First-principles data

Formula  Symmetry  Functional  Result
orthorhombic LaHgAlSe₄  No. 40  r2SCAN  density 6.05 g/cm³; energy above competing phases 22 meV/atom; cohesive energy 3.86 eV/atom
orthorhombic ScNi₃B₂  No. 74  r2SCAN  density 6.62 g/cm³; energy above competing phases 0 meV/atom; cohesive energy 5.62 eV/atom; states at Fermi level 0.55 per eV per atom
Li2RhH3  Immm  PBEsol  density 4.34 g/cm³; states at Fermi level 0.14 per eV per atom
hexagonal CaPd₂Zn₃  No. 191  r2SCAN  density 7.19 g/cm³; energy above competing phases -49 meV/atom; cohesive energy 3.05 eV/atom; states at Fermi level 0.39 per eV per atom
HgCl4  I4/m  r²SCAN+rVV10  density 4.42 g/cm³; energy above competing phases 291 meV/atom; cohesive energy 1.50 eV/atom
orthorhombic CsZnAs  No. 74  r2SCAN  density 4.36 g/cm³; energy above competing phases 31 meV/atom; cohesive energy 2.21 eV/atom
tetragonal LaZr₂Os₅Ir  No. 107  r2SCAN  density 15.17 g/cm³; energy above competing phases 642 meV/atom; cohesive energy 6.82 eV/atom; states at Fermi level 0.75 per eV per atom
tetragonal YMo₂Si₂C  No. 123  r2SCAN  density 6.21 g/cm³; energy above competing phases 72 meV/atom; cohesive energy 5.86 eV/atom; states at Fermi level 0.46 per eV per atom